Computed values

Compound & Space group & Case & Method & Remark & Result \\
\hline
GaInSc₂Se₆ & R3 & +3% biaxial strain in (0001), no Poisson relaxation & DFT (PBEsol) & - & energy relative to the unstrained cell 19.80 meV/atom; mean in-plane stress, positive in tension 4.312 GPa \\
Ga₄ZnCdO₈ & F-43m & -3.6% (110) biaxial strain & SevenNet-l3i5 (machine-learned potential) & - & energy relative to the unstrained cell 24.89 meV/atom; mean in-plane stress, positive in tension -9.754 GPa \\
CuO & P4₂/mmc & uniaxial strain ε = +0.75% along [001] & PET-OMAD-S (machine-learned potential) & - & energy relative to the unstrained cell 0.370 meV/atom; uniaxial stress, positive in tension 1.486 GPa \\
NiPtCo₆ & P-6m2 & uniaxial strain ε = +0.8% along [0001] & SevenNet-l3i5 (machine-learned potential) & - & energy relative to the unstrained cell 0.778 meV/atom; uniaxial stress, positive in tension 2.702 GPa \\
Os₂CsO₆ & Fd-3m & uniaxial strain ε = +2% along [001] & SevenNet-0 (machine-learned potential) & - & energy relative to the unstrained cell 2.463 meV/atom; uniaxial stress, positive in tension 2.625 GPa \\
In5P4As & R3m & -3% biaxial strain in the (0001) plane & MACE-MPA-0 (machine-learned potential) & - & energy relative to the unstrained cell 20.37 meV/atom; mean in-plane stress, positive in tension -4.116 GPa \\
Al₅Zn₂ & C2/m & +1.5% (001) biaxial strain & r2SCAN meta-GGA & doubtful & energy relative to the unstrained cell 3.350 meV/atom \\
Al₁₀CuTa & R-3 & uniaxial strain ε = +1% along [0001] & EAM (force field) & doubtful: it relaxed to a cell whose proportions differ from the given one's by over 8% & energy relative to the unstrained cell 0.435 meV/atom; uniaxial stress, positive in tension 0.848 GPa \\
Al₃NO₃ & R-3m & uniaxial strain ε = +1% along [0001] & DFT (PBEsol) & - & energy relative to the unstrained cell 1.183 meV/atom; uniaxial stress, positive in tension 4.448 GPa \\
ordered Hf₀.₅Zr₀.₅O₂ & Pmmn & +1% [100] uniaxial strain, lateral dimensions fixed & DFT (PBE) & - & energy relative to the unstrained cell 1.041 meV/atom; uniaxial stress, positive in tension 3.388 GPa \\
ordered Ga₀.₅Al₀.₅N & P3m1 & -2% (0001) biaxial strain & DFT (PBE) & doubtful: it includes the strain energy of another functional's geometry & energy relative to the unstrained cell 21.79 meV/atom \\
Mo₂BiTlO₆ & Pmm2 & +1.5% (100) biaxial strain & rev-vdW-DF2 & doubtful & energy relative to the unstrained cell 5.798 meV/atom \\
orthorhombic perovskite AlScO₃ & - & +0.75% (010) biaxial strain & DFT (PBEsol) & - & energy relative to the unstrained cell 1.225 meV/atom; mean in-plane stress, positive in tension 3.074 GPa \\
stannite-type SnZnAg₂S₄ & - & +3.6% shear, axes [110] and [001] & DFT (PBE) & - & energy relative to the unstrained cell 2.424 meV/atom; shear stress 0.915 GPa \\
tausonite (TiSrO₃) & - & -1.6% (001) biaxial strain & PET-OMAD-S (machine-learned potential) & - & energy relative to the unstrained cell 7.299 meV/atom; mean in-plane stress, positive in tension -6.440 GPa \\
ordered Zr₀.₅Ti₀.₅O₂ & Cmmm & -0.5% (001) biaxial strain & rigid-ion Morse (force field) & - & energy relative to the unstrained cell 0.851 meV/atom; mean in-plane stress, positive in tension -2.367 GPa \\
TaYBa₂O₆ & Fm-3m & +2% [110] uniaxial strain, lateral dimensions fixed & DFT (PBE) & - & energy relative to the unstrained cell 4.068 meV/atom; uniaxial stress, positive in tension 4.469 GPa \\
Mo₆BaS₈ & R-3 & -1.6% (0001) biaxial strain & DFT (PBEsol) & - & energy relative to the unstrained cell 4.390 meV/atom; mean in-plane stress, positive in tension -2.320 GPa \\
CdZn2O3 & Cm & +1% uniaxial strain along [010] & PET-OMat-S (machine-learned potential) & - & energy relative to the unstrained cell 0.409 meV/atom; uniaxial stress, positive in tension 0.942 GPa \\
double perovskite Pb₂MgTeO₆ & Fm-3m & +1.5% (001) biaxial strain & DFT (PBEsol) & - & energy relative to the unstrained cell 4.025 meV/atom; mean in-plane stress, positive in tension 3.291 GPa \\
TaLi₇O₆ & R3 & uniaxial strain ε = +4.5% along [0001] & PET-MAD-S 1.6 (machine-learned potential) & - & energy relative to the unstrained cell 8.307 meV/atom; uniaxial stress, positive in tension 6.304 GPa \\
KNbO3 & Amm2 & -2.25% biaxial strain in the (100) plane & PBE0 & doubtful: it includes the strain energy of another functional's geometry & energy relative to the unstrained cell 18.20 meV/atom \\
SiO₂ & Pna2₁ & uniaxial strain ε = -1.5% along [001] & non-SCC DFTB (tight binding) & - & energy relative to the unstrained cell 0.780 meV/atom; uniaxial stress, positive in tension -1.139 GPa \\
TiSi & Cmmm & +1.5% (001) biaxial strain & PET-OMAD-S (machine-learned potential) & - & energy relative to the unstrained cell 4.273 meV/atom; mean in-plane stress, positive in tension 3.178 GPa \\
CuPt-ordered GaAlAs2 & R3m & -2.25% uniaxial strain along [0001], other dimensions held & GFN1-xTB (tight binding) & - & energy relative to the unstrained cell 4.157 meV/atom; uniaxial stress, positive in tension -2.640 GPa \\
HfZrS3Se & P3m1 & +2.4% biaxial strain in the (0001) plane & PBE+D3(BJ) & - & energy relative to the unstrained cell 11.82 meV/atom; mean in-plane stress, positive in tension 3.474 GPa \\
AlGaZnO₄ & Imma & +1.5% (100) biaxial strain & PET-OMat-S+D3(BJ) (machine-learned potential) & - & energy relative to the unstrained cell 5.329 meV/atom; mean in-plane stress, positive in tension 5.518 GPa \\
Sc5AlN6 & C2/m & +3% biaxial strain in the (001) plane, other dimensions held & DFT (PBE) & - & energy relative to the unstrained cell 28.93 meV/atom; mean in-plane stress, positive in tension 13.50 GPa \\
Sn5Ge6Si3 & R3m & -1.5% biaxial strain in the (0001) plane & DFT (PBEsol) & - & energy relative to the unstrained cell 5.499 meV/atom; mean in-plane stress, positive in tension -2.192 GPa \\
In₄PAs₂Sb & R3m & +3% (0001) biaxial strain & DFT-LDA & - & energy relative to the unstrained cell 17.24 meV/atom; mean in-plane stress, positive in tension 3.078 GPa \\
SnNiRuSi & Pmn2₁ & +2.4% biaxial strain in (100), no Poisson relaxation & DFT (PBE) & doubtful & energy relative to the unstrained cell 15.52 meV/atom \\
Al₂Ga₃InP₂As₄ & P1 & uniaxial strain ε = +2% along [100] & PET-OMat-S (machine-learned potential) & - & energy relative to the unstrained cell 2.726 meV/atom; uniaxial stress, positive in tension 1.907 GPa \\